DFT results

When vacancy-ordered double perovskite HfCs2Cl6 is calculated with r2SCAN, the r2SCAN-calculated ε_inf is 2.88.